reaction 1/2 [ScCl3]2(g) + 5/4 Si2H6(g) → ScSi(s) + 3/2 SiCl2(g) + 15/4 H2(g); r²SCAN+rVV10//rev-vdW-DF2 (remark: this method missed its lab check, putting depositions too far uphill); electronic reaction energy: 3.60 eV; reaction free energy with each gas at 1 bar (200 °C): 1.51 eV; reaction free energy with each gas at 1 bar (300 °C): 1.13 eV; reaction free energy with each gas at 1 bar (400 °C): 0.74 eV
the reaction AlCl3* → AlCl2* + Cl* on Al/Ir-terminated IrAl(110) precovered with 7.8 Cl per nm², 1.02 nm² cell; harmonic transition-state theory on RPBE//rev-vdW-DF2 (remark: an adsorbed state may be short-lived; it may split as it lands; the layer rearranges into a higher form than its reference, and a lower one may exist; only an estimate, as no saddle converged; may be too fast, as any rise to the separated fragments isn't counted; the reactant is unbound in this method, so this means little); log10 of the forward rate constant in s⁻¹ (200 °C): 8.5; log10 of the forward rate constant in s⁻¹ (300 °C): 9.2; log10 of the forward rate constant in s⁻¹ (400 °C): 9.7
interstitial B in amorphous Hf41Si11N48, relaxed from the largest voids, mean over sites; r²SCAN (remark: this method missed its lab check; a learned potential made the glass; single hops understate the barrier to diffusion); barrier of the easiest single hop: 0.84 eV; solution energy at the easiest hop's saddle (against bulk B): 1.40 eV
the reactant complex of the gas-phase reaction MoO2(acac)2 + cyclo[NHSiH2NHSiH2] → MoO2(cyclo[NSiH2NHSiH2])(acac) + Hacac, singlet; second reactant: a molecular model of a silazane ring of two Si; surface modeled: silicon nitride; Hacac: acetylacetone (enol), acac: acetylacetonate; ωB97X-D3(BJ) (remark: a structure keeps a stray imaginary mode); entropy at 298 K and 1 bar relative to the separated reactants: -168.5 J/(mol K)
4H-silicon carbide, substitutional hydrogen impurity at the carbon site (H_C), 4H polytype, quasi-cubic (k) C site, charge -1, H relaxed off the site, no free-carrier scattering, averaged over directions; HSE06 (partly with r²SCAN force constants) + T-matrix and Boltzmann transport (remark: the same calculation in r2SCAN missed its lab check on dopants that give free carriers; the defect's scattering is probably a little low; rough, as it's largely extrapolated to long waves; from a small supercell, whose images affect the defect strongly; rough, as an atom is too loosely held to be harmonic); lattice thermal conductivity at 300 K (1e21 defects/cm³): 24.1 W/(m K)
the reaction Al(N(CH3)2)F2* → AlF2* + N(CH3)2* on Al-terminated D023-ZrAl3(110); harmonic transition-state theory on rev-vdW-DF2 (remark: this method missed its lab check on barriers); log10 of the forward rate constant in s⁻¹ (200 °C): 4.7; log10 of the forward rate constant in s⁻¹ (300 °C): 6.2; log10 of the forward rate constant in s⁻¹ (400 °C): 7.3; log10 of the backward rate constant in s⁻¹ (300 °C, per site at unit coverages): 6.4; log10 of the reaction probability per collision from the gas (300 °C): 0.0
C-type yttrium oxide, substitutional fluorine impurity at the oxygen site (F_O), net spin 1 μB at charge 0 and 0 μB at charge -1, in a metastable form at charge -1; r²SCAN + one-dimensional multiphonon theory with HSE06 coupling (remark: a lower electronic state was found; one charge would lose its carrier to a band; such values missed their lab check badly, and real capture can be far faster); direct multiphonon capture cross-section at 300 K (electron capture at charge 0): 1e-17 cm²
Si(100)-(2×1), with one Cl on each dimer atom, one impact of a neutral 25 eV Ne atom, incident along the normal, aimed at a point 0.1 Å from the highest Si atom, on a line that passes 0.75 Å from Cl 1.9 Å above the top and 0.10 Å from Si at the top, slab at 0 K, depths below the host's highest atom, negative above it; r²SCAN molecular dynamics (remark: one trajectory, not a mean); kinetic energy of the slab (at 0.8 fs): 0.00 eV; kinetic energy of the slab (at 5 fs): 0.00 eV; kinetic energy of the slab (at 9.3 fs): 0.02 eV; kinetic energy of the slab (at 13.9 fs): 0.96 eV; kinetic energy of the slab (at 16.3 fs): 3.33 eV; kinetic energy of the slab (at 20.5 fs): 9.70 eV